- rock-salt AmP: PBEsol C44 32.02 GPa, maximum local spin moment 5.737 Bohr magnetons, Hill-averaged Poisson ratio 0.241, longitudinal sound speed in the polycrystalline material 3.884 km/s, polycrystalline shear wave velocity 2.268 km/s, Debye temperature (elastic) 266.0 K
- InAl3P2As2 (P1): HSE06 theoretical largest eigenvalue gap in the neighborhood of the Fermi level 1.686 eV, theoretical highest occupied to lowest unoccupied eigenvalue gap 1.686 eV
- Zr2PdGa (110) surface (P4/mmm), slab thickness = 10.7 Å: r²SCAN average nearest-neighbour interatomic distance 2.851 Å, distance between the top and bottom atomic planes of the slab 8.722 Å, shortest nearest-neighbor distance 2.797 Å
- Ag5CuAu (P2/m): PBEsol electronic DOS in a window of about ±0.4 eV centered on the Fermi energy 0.264 states/eV per atom, mixing energy relative to Ag5Cu2 and Ag5Au2 in the R-3m structure -21.63 meV/atom
- MgLi2SiSe3S (Cm): PBEsol density ρ 3.135 g cm⁻³, average nearest-neighbour interatomic distance 2.302 Å, a-axis lattice constant 7.862 Å, cell parameter along the b axis 7.959 Å, cell parameter along the c axis 6.862 Å, conventional-cell β 124.2 degrees
- IrCo7 (R-3m): SevenNet-0 (machine-learned potential) Hill-averaged shear modulus GH 72.18 GPa, Young's modulus (Voigt–Reuss–Hill average) 196.1 GPa, C11 384.2 GPa, C12 205.3 GPa, C13 140.4 GPa, C33 348.2 GPa
- Ti4Al (100) surface (Imma), slab thickness = 6.6 Å: r2SCAN+D3(BJ) work function Φ 4.31 eV
- Zr3Pd5 (110) surface (P4/mmm), slab thickness = 7.3 Å: HSE06 electronic DOS in a window of about ±0.2 eV centered on the Fermi energy 0.458 states/eV per atom
- V10Co (110) surface (C2/m), slab thickness = 7.7 Å: r²SCAN electronic DOS in a window of about ±0.2 eV centered on the Fermi energy 1.156 states/eV per atom
- TiMnPd6 (P4/mmm), neutral Pd monovacancy (V_Pd) (next to 8 Pd and 4 Ti), calculated in a cell of 32 atoms: GAM electronic DOS in a window of about ±0.4 eV centered on the Fermi energy 0.662 states/eV per atom, spin polarisation of the electronic states near the Fermi level 2.70 %, net spin magnetisation per cell 18.18 Bohr magnetons, maximum local spin moment 4.195 Bohr magnetons
- Sc3CuZn3Si2 (P31m), Ga atom occupying a Si lattice site (Ga_Si), 1/6 substitution: HSE06 substitutional energy 0.33 eV
- FeRu3Co2Ni2 (Fmm2): HISS theoretical band gap 0.00 eV